Calculations on an O atom (neighbours Ga at 1.91 Å (which has 4 O), Ga at 2.06 Å (5 O), In at 2.24 Å (6 O), In at 2.30 Å (5 O); 2.44 Å from the defect) at an O vacancy (charge 0; the missing O was bonded to 2 In and 1 Ga; nearest metals In at 1.9 Å, In at 2.1 Å, Ga at 2.1 Å, In at 3.4 Å and In at 3.5 Å) in amorphous In-Ga-O with In:Ga = 3:1 (broadened by 1 eV, energy scale aligned to the experimental peak of ZnO) with LAK with a full core hole on r²SCAN geometries (remark: such values missed their lab check; a learned potential made the glass; it may ionize in a larger cell) yield a peak energy of the O K-edge absorption (5th of 5 peaks) of 546.4 eV. Calculations on Si,C-codoped wurtzite Al0.67Sc0.33N with 8.33% of the cation sites occupied by Si and 8.33% of the anion sites by C (no applied stress, one quasirandom Al28Sc16Si4C4N44 supercell, single-domain homogeneous reversal by way of the h-BN-type structure) with HSE06 on r²SCAN+rVV10 geometries (remark: not checked against measurements) yield a switching barrier of 145.9 meV per formula unit. Calculations on the band of the Si-C stretch of CH3 bonded to Si (one mode per cell) at the reacting site after the step SiHMe3 → SiMe3* + H* on adsorbate-free Mo(110) (1.1 nm² surface cell) with r²SCAN+rVV10 (remark: such values missed their lab check in r2SCAN+rVV10; the product may have lower forms) yield a harmonic wavenumber of 665 cm-1. With DFT (r2SCAN), we obtain for an O atom (bonded to 1 Ga and 2 Zn; 3.42 Å from the defect) at interstitial H (charge +1; as a hydroxyl; nearest metals Ga at 2.4 Å, Zn at 2.4 Å, Ga at 3.0 Å, Zn at 3.1 Å and Zn at 3.5 Å) in amorphous Ga-Zn-O with Ga:Zn = 1:1 (remark: not checked against measurements; a learned potential made the glass; without the cell's charged background, about 0.2 eV higher per unit of positive charge; with the core hole its sign may differ) an initial-state O 1s binding-energy shift (relative to its element's mean in the defect-free film) of -0.12 eV and an initial-state O 1s binding-energy shift (relative to the same atom without the defect) of 0.01 eV. With r²SCAN+rVV10, we obtain for the etch step *AlCl2 + Cl2(g) → *AlCl2-Cl + Cl (on 1 Al and 1 N), where Cl is shared with Al (Cl2 splitting its Cl-Cl bond; once the site has reacted with 2 Cl2) on AlN (10-10) surface, no adsorbates (0.93 nm² supercell) a zero-point correction to the adsorption energy before reaction of 0.03 eV. With CCSD(T) with measured sublimation enthalpies and rev-vdW-DF2's formation energy of the solid, we obtain for the reaction 5 Ni(Me-amd)2(g) + 7/2 Al(CH3)3(g) → Ni5Al3(s) + 1/2 Al(Me-amd)(CH3)2(g) + 19/2 CH3CHNCH3(g) + 19/2 HCN(g) + 19/2 CH4(g) (Me-amd: N,N'-dimethylacetamidinate) a reaction enthalpy at 298 K of -0.63 eV. With HISS, we obtain for Cu on Ga's site with added H near the interface of amorphous SiO2 on amorphous InGaZnO4 (2.8 Å into the amorphous InGaZnO4 from interface 1) (remark: one site in one model; the glass itself may hold the carrier; involves a charge at which the stack's own anions bond to each other; a broken-symmetry spin state; not checked against measurements) a transition level above valence band of amorphous InGaZnO4 (+3/+2) of 0.40 eV. With r²SCAN+rVV10, we obtain for a Si dangling bond (backed by one Ge, one O and one Si) near the interface of HfO2/SiO2 on Si0.5Ge0.5(001) strained to Si (0.7 Å into the Si0.5Ge0.5 from interface 1, the upper (001) face of Si0.5Ge0.5 against SiO2, total charge 0, reaction: among the atoms of Si• + H2S, a step that breaks Ge-Si, Hf-S and S-H and forms Si-H and Si-S) (remark: one path at one site in one model; a more direct path may be much lower; not checked against measurements) a forward barrier of 1.89 eV and a reverse barrier of 1.83 eV. Calculations on one Ca atom on a free-standing trigonal-prismatic (1H) MoSe2 monolayer lacking one Se atom in the upper face and the Se atom directly beneath it (adatom at its binding site) with r²SCAN+rVV10 (remark: this method missed its lab check) yield a distance from the sheet's mid-plane of 2.60 Å. With DFT (r2SCAN), we obtain for an In atom (with a share of the trapped electrons; neighbours O at 2.10, 2.13, 2.15 and 2.18 Å; nearest metal In at 2.93 Å; 1.54 Å from the defect) at an O vacancy with one H 3.7 Å away (charge -1; as H on metal; the missing O was bonded to 1 In and 2 Ga; the metals nearest to the vacant site are In at 1.5 Å, In at 2.0 Å, In at 2.4 Å, In at 3.3 Å and Ga at 3.3 Å) in amorphous In-Ga oxide (In:Ga = 1:1) (remark: not checked against measurements; a learned potential made the glass; it may ionize in a larger cell; metals trap two of the electrons, and in HSE06 such forms are almost never as stable as charge +1; without the cell's charged background, about 0.2 eV higher per unit of positive charge; with the core hole its sign may differ) an initial-state In 1s binding-energy shift (relative to its element's mean in the defect-free film) of 0.07 eV and an initial-state In 1s binding-energy shift (relative to the same atom without the defect) of 0.28 eV. With DFT (r2SCAN), we obtain for C diffusion along the coincidence interface of Cu(111) with Ru(0001) (matched at 13:12 surface cells, rotated by 16.1°, Ru strained by -2.7% and -2.7%) (remark: this method missed its lab check; an idealized interface) a migration barrier of the interstitial C (along [-101]) of 1.08 eV and a migration barrier of the interstitial C (along [1-21]) of 1.08 eV. With DFT (r2SCAN), we obtain for an O atom (bonded to 2 Ga and 1 Zn; 3.57 Å from the defect) at an O vacancy holding two H (charge +2; as one H on metal and a hydroxyl; the missing O was bonded to 3 Ga; nearest metals Ga at 1.9 Å, Ga at 2.0 Å, Ga at 2.1 Å, Zn at 3.0 Å and Ga at 3.1 Å) in amorphous Ga-Zn-O with Ga:Zn = 5:1 (remark: not checked against measurements; a learned potential made the glass; without the cell's charged background, about 0.2 eV higher per unit of positive charge; with the core hole its sign may differ) an initial-state O 1s binding-energy shift (relative to its element's mean in the defect-free film) of 0.35 eV and an initial-state O 1s binding-energy shift (relative to the same atom without the defect) of -0.01 eV. Calculations on a surface Pd atom (bonded to 9 Pd, and to Cl of the adsorbate; level with the adsorbate-free surface's top heavy atom; one of 2 alike) beside reacted HCl (split into Cl (on Pd) and H (on Pd)) on adsorbate-free Pd(111) (surface coverage 0.95 nm⁻²) with RPBE ΔSCF on r²SCAN+rVV10 geometries (remark: other products may be lower) yield a core-level Pd 3d5/2 binding energy (from the Fermi level, calibrated to one measured line) of 335.01 eV and a core-level Pd 3d5/2 binding-energy shift (relative to the substrate's own line) of -0.07 eV. Calculations on the reaction AlH3(N(CH3)3)* → AlH3* + N(CH3)3* on Al-terminated γ-TiAl(110) precovered with 8.8 CH3 per nm² (supercell area of 1.37 nm²) with r²SCAN+rVV10//rev-vdW-DF2 (remark: the same calculation in rev-vdW-DF2 missed its lab check on clean surfaces' barriers; the surface itself rearranges; counts from the reactant's rearranged layer; the search may have missed a lower arrangement of the layer; may include a further rebuilding of the surface; the layer is metastable; only an estimate, as no saddle converged; the slab's lower magnetic state isn't used) yield an energy of the transition state relative to the gas-phase reactant of -0.95 eV and an energy of the transition state less that on the clean surface, both relative to the gas of 0.07 eV. With DFT (r2SCAN), we obtain for an O atom (bonded to 3 In; 2.52 Å from the defect) at an O vacancy holding one H (charge -1; as H on metal; the missing O was bonded to 4 In; nearest metals In at 1.7 Å, In at 2.4 Å, In at 2.5 Å, In at 2.5 Å and Zn at 2.8 Å) in amorphous In-Zn oxide (In:Zn = 2:1) (remark: such values missed their lab check; a learned potential made the glass; it may ionize in a larger cell; metals trap two of the electrons, and in HSE06 such forms are almost never as stable as charge +1; includes a lasting rearrangement of the glass) a quadrupole coupling C_Q of ¹⁷O of 3.62 MHz and a field-gradient asymmetry η of 0.21. Calculations on a Zn atom (neighbours O at 1.96, 1.99 and 2.04 Å; H at 1.60 Å; nearest metal In at 3.06 Å; 1.6 Å from the defect) at an O vacancy holding one H (charge -1; as H on metal; the missing O was bonded to 2 In and 2 Zn; nearest metals Zn at 1.7 Å, In at 2.2 Å, Zn at 2.3 Å, In at 2.6 Å and Zn at 3.7 Å) in amorphous InGaZnO_x (In/Ga/Zn molar ratio 3/1/1) with HSE06 on r²SCAN geometries (remark: such values missed their lab check; a learned potential made the glass; it may ionize in a larger cell; metals trap two of the electrons, and in HSE06 such forms are almost never as stable as charge +1; the sign means little, as η is near 1) yield a quadrupole coupling C_Q of ⁶⁷Zn of -20.5 MHz and a field-gradient asymmetry η of 0.98. Calculations on a V_S–F complex near the a-HfO2/1L-MoS2 interface (1.5 Å inside the MoS2 monolayer, measured from interface 1) with r²SCAN+rVV10 (remark: one site in one model; a nearby site is lower; a lower state of another sort isn't counted; a broken-symmetry spin state; not checked against measurements) yield a binding energy (positive if bound) relative to a free F atom (charge -1 before and after) of 4.07 eV and a binding energy (positive if bound) relative to a free F atom (Fermi level at the CBM of monolayer MoS2) of 4.10 eV. Calculations on the gas-phase abstraction reaction of VCl4 with CH3 to give VCl3 and CH3Cl with transition-state theory with Eckart tunneling on ωB97M-V//ωB97X-D3(BJ) (remark: not checked against measurements) yield a log10 of the rate constant in cm³ molecule⁻¹ s⁻¹ (100 °C, high-pressure limit) of -13.7, a log10 of the rate constant in cm³ molecule⁻¹ s⁻¹ (200 °C, high-pressure limit) of -13.3, a log10 of the rate constant in cm³ molecule⁻¹ s⁻¹ (300 °C, high-pressure limit) of -13.0 and a log10 of the rate constant in cm³ molecule⁻¹ s⁻¹ (400 °C, high-pressure limit) of -12.8. With HSE06-D3(BJ)//r²SCAN+rVV10, we obtain for the reaction AsH2C(CH3)3(g) + Cl* → AsHC(CH3)3* + HCl(g) (exchange with a surface group; the molecule's H atom bonds to the surface group's Cl atom, and the rest of the molecule stays on the surface) at a surface Ga atom on otherwise clean GaSb(110) (a neighbouring Sb bears H, 1.58 nm² cell) (remark: not checked against measurements) an activation barrier (from the adsorbed state) of 1.24 eV, a transition-state energy (relative to the separated reactants) of -0.24 eV, a reverse barrier (from the adsorbed products) of 0.10 eV and an overall barrier (largest rise from any state to a later one, desorption included) of 1.72 eV. With DFT (r2SCAN), we obtain for tetragonal MoSi2(110) ∥ 3C-SiC(111) (Si-terminated) coincidence interface with Ti on an Si site (areal solute density 1/0.71 nm⁻², commensurate 4:9 surface cells, θ = 0.1°, ε(SiC) = -2%, -2.3%) (remark: not checked against measurements; an idealized interface, with no sites tried inside the SiC) a free-surface segregation energy from a substitutional site in bulk MoSi2 (negative if bound) (solute on the MoSi2 fracture surface) of -1.42 eV. Calculations on P interstitial migration in TiC (Fm-3m, no. 225) (host C pushed off its site and replaced by P in the relaxed initial state) with RPBE + harmonic transition-state theory on rescaled r²SCAN geometries and vibrations (remark: not checked against measurements; the lowest interstitial has a host atom off its site, which may take a high barrier to reach; in the undisturbed crystal it would dissolve less, bind to vacancies more strongly and perhaps move faster; a lower path may have been missed; most of the impurity would be trapped at vacancies, so a measured diffusivity would be lower; reaching this path from the most stable site may cost more) yield a log10 of the diffusivity in m²/s (100 °C) of -53.3, a log10 of the diffusivity in m²/s (400 °C) of -32.8, a log10 of the diffusivity in m²/s (800 °C) of -23.3, an activation energy of diffusion (Arrhenius slope at 400 °C) of 3.40 eV and a log10 of the diffusion prefactor D0 in m²/s (400 °C) of -7.3. Calculations on the TS of H3O⁺-assisted aqueous acid hydrolysis of the Sc–N bond in the ScF2(H2O)–NHSc(OH)2(H2O) cluster model of ScN (3 further explicit waters, etchant at 1 mol/L, hydrolysis; at this point: Sc-N breaks and H transfer) with B3LYP-D4/C-PCM yield a Sc-N distance (bond to the leaving group) of 2.910 Å and a magnitude of the imaginary frequency of 168 cm-1. With RPBE//rev-vdW-DF2, we obtain for Si2Cl6* dissociation to 2 SiCl3* on NbSi2(10-12) (Si-terminated) with a preadsorbed CH3 coverage of 6.5 nm⁻² (supercell area of 1.53 nm²) (remark: the surface itself rearranges; the layer rearranges into a higher form than its reference, and a lower one may exist; may include a further rebuilding of the surface; any barrier to entering the layer is left out; further bonds break past the saddle) an energy of the transition state relative to the gas-phase reactant of 3.79 eV. With r²SCAN ΔSCF on r²SCAN+rVV10 geometries, we obtain for a Cl atom (bonded to Si of the surface) of adsorbed atomic Cl on Si(100)-(2×1):H with H–Si–Si–H dimers (surface coverage 0.85 nm⁻²) (remark: its lab check passed, but had no case like this; a bond of the surface opens) a core-level Cl 2p3/2 binding energy (from the vacuum level of the adsorbate-free surface, calibrated to one measured line) of 203.97 eV.